Calculated properties

alpha-aluminum oxide, missing O atom neighboring Ca on the Al site, lowest-energy structure taken separately for each charge / hybrid DFT (HSE06) (remark: the supercell may bias an open shell's anisotropy; not checked against measurements) / lowest principal value of the force dipole tensor at defect charge q = 0 (positive when it dilates the crystal): 9.3 eV / intermediate eigenvalue of the elastic dipole tensor in charge state 0 (positive for lattice expansion): 15.0 eV / largest eigenvalue of the defect force-dipole tensor at charge 0 (positive when the defect expands the lattice): 19.0 eV
low-cristobalite SiO2(101) (single-silanol coverage: 4.9 nm⁻²), band of the Si-O stretch of O bonded to Si and Zr (mixed with the Zr-O stretch of O bonded to Si and Zr; one mode per cell) at the reacting site after the step O-SiMe3* + ZrCl4 → O-ZrCl3* + SiMe3Cl (earlier: SiMe3(NMe2) binds at O-H and loses NMe2 as HNMe2), A_cell = 1.6 nm² / rev-vdW-DF2 (remark: such values missed their lab check in r2SCAN+rVV10; the product may have lower forms) / wave number (harmonic): 979 cm⁻¹
HfZrO4 (space group Pc), C on O's site next to La on Hf's site, polar orthorhombic phase, Hf and Zr in alternate (001) planes, charge 0, spin 1/2, on the O site with 2 Hf and 2 Zr at a mean 2.19 Å, about C1 symmetry, nucleus: Zr with 7 O at 2.00 to 2.58 Å and 1 C at 2.15 Å, 2.15 Å from the atom with the most spin / PBEsol on HSE06 geometries (remark: this charge is never the stable one; the sign means little, as η is near 1) / CQ(⁹¹Zr): -38.1 MHz
La interstitial in a-Al3O3N, q = +3, mean over supercells / DFT (r2SCAN) (remark: a learned potential made the glass) / atoms-in-molecules charge of La in the pre-migration state: 2.12 e / net spin moment at the start of migration: 0.0 Bohr magnetons / nearest-neighbour distance of La in the initial state of migration: 2.29 Å / glass strain energy at the initial minimum of the migration path: 5.73 eV
OCCH2CC(O)O(ads) → CCH2CC(O)O(ads) + O(ads) on the Ir(100) surface / rev-vdW-DF2 (remark: this method missed its lab check) / intrinsic activation energy of the surface step, from the adsorbed reactant: 1.02 eV
hydroxylated wurtzite ZnO(0001) with 5.6 bridging OH/nm², reaction O-ZnEt* + H2O2 → O-Zn(OEt)* + H2O (oxidant's insertion; following O-H* + ZnEt2 → O-ZnEt* + C2H6; the grafted Zn is bonded to one O and one OH of the surface), lateral cell area of 1.08 nm² / rev-vdW-DF2//r²SCAN+rVV10 (remark: not checked against measurements; other bonds change too; the polar slab has an unscreened field) / E(separated products) − E(separated reactants): -3.58 eV / reaction energy ΔE, separated reactants → adsorbed products (before desorption): -4.76 eV / ΔE_des of the gaseous product: 1.18 eV
CHC(ads) → C2(ads) + H(ads) on the Rh(100) surface / optB88-vdW//rev-vdW-DF2 (remark: the same calculation in rev-vdW-DF2 missed its lab check) / intrinsic activation energy of the surface step, from the adsorbed reactant: 1.49 eV
transition state of the gas-phase oxidative addition Ir(hfac)(CO) + CH3CH2I → Ir(C2H5)(hfac)I(CO), singlet path; hfac: hexafluoroacetylacetonate / ωB97X-D3(BJ) / C-I distance (breaking bond): 2.42 Å / C-I Mayer bond order (breaking bond): 0.70 / distance between the Ir and C atoms of the bond being made: 2.59 Å / Ir–C Mayer bond order (forming bond): 0.32 / distance between the Ir and I atoms of the bond being made: 2.57 Å / Ir–I Mayer bond order (forming bond): 0.73
bare Mo(110), C atom (bonded to H and 2 C, and to 2 Mo of the surface; C-C 1.52 Å, C-surface Mo 2.36 to 2.41 Å) of intact adsorbed CoCp2, coverage 0.89 per nm² / r²SCAN ΔSCF on r²SCAN+rVV10 geometries (remark: its lab check passed, but had no case like this; partly dissociated, with a bond stretched by over 18%) / C 1s binding energy (referenced to the Fermi level, calibrated to one measured line): 284.40 eV
ZrCp(NMe2)3 adsorbed on fluorinated monoclinic ZrO2(-111), with 18.0 F per nm², 0.75 intact molecules per nm² / r²SCAN+rVV10 (remark: the surface is metastable, as it has a lower form; a bond of the surface opens) / total Bader charge summed over the adsorbate atoms, net of nuclear charge: 0.27 e / adsorbate-induced shift of the vacuum level: -1.55 eV
parallel bilayer of GaSe-type InS on SnSe2 in AbC CaaC stacking, stacking listed bottom to top, anions in uppercase, layers strained to a common in-plane lattice constant / r²SCAN+rVV10 (remark: not checked against measurements) / energy relative to AbC AbbA stacking: 79.93 meV per unit cell / interlayer distance between facing atomic planes: 3.824 Å / electrostatic potential of the top vacuum region relative to the bottom one: 7.4 mV
tetragonal (P42/nmc) Hf0.25Zr0.75O2 with Ba on 6.25% of the cation sites and compensating vacancies on 3.12% of the O sites, stress-free, one quasi-random Zr23Hf7Ba2O62 cell / DFT (PBEsol) (remark: the same calculation in r2SCAN+rVV10 missed its lab check; the tetragonal cell is distorted, and is tetragonal only on average) / energy difference from the polar Pca2_1 phase, E − E(Pca2_1): -0.5 meV per formula unit
gaseous GaMe(OMe)2, name: dimethoxo(methyl)gallium / binary-encounter-Bethe (BEB) theory on G0W0 levels//ωB97X-D3(BJ) (remark: not checked against measurements) / total electron-impact ionization cross section at 12 eV: 0.497 Å² / total electron-impact ionization cross section at 15 eV: 1.76 Å² / total electron-impact ionization cross section at 20 eV: 5.12 Å² / total electron-impact ionization cross section at 30 eV: 10.1 Å² / total electron-impact ionization cross section at 50 eV: 14.5 Å² / total electron-impact ionization cross section at 70 eV: 15.8 Å²
NH2/NH-terminated β-Si3N4(0001) (6.0 NH2/nm², 6.0 NH/nm²), etch step (*N)SnF3 + HF(g) + H2O(g) → *NH + H2O(g) + SnF4(g) (HF breaking the last Sn-N back bond, with H2O as the proton's relay; once the site has reacted with 2 HF; Sn in place of the reacting Si atom; the site also has a dative bond to *NH; the site also has a dative bond to *NH2), 1.50 nm² slab model / HSE06-D3(BJ)//r²SCAN+rVV10 (remark: not checked against measurements; a proton is already shared or passed in the adsorbed state) / simultaneous adsorption energy of both reactant molecules (below zero when bound): -1.37 eV
W (space group Pm-3n), A15 structure, in tension along [100], other stresses relaxed / DFT (r2SCAN) (remark: past the first instability in r2SCAN) / interatomic distance for the most elongated W–W neighbor pair under 15% tensile strain: 2.904 Å / interatomic distance for the most elongated W–W neighbor pair under 17.5% tensile strain: 2.967 Å / interatomic distance for the most elongated W–W neighbor pair under 20% tensile strain: 3.030 Å / interatomic distance for the most elongated W–W neighbor pair under 22.5% tensile strain: 3.094 Å / interatomic distance for the most elongated W–W neighbor pair under 25% tensile strain: 3.157 Å / interatomic distance for the most elongated W–W neighbor pair under 27.5% tensile strain: 3.220 Å
gas-phase abstraction from Sn(CH3)4 by OH to form Sn(CH2)(CH3)3 and H2O / PW6B95-D3(BJ)//ωB97X-D3(BJ) / reaction enthalpy ΔHr (298 K): -59.1 kJ/mol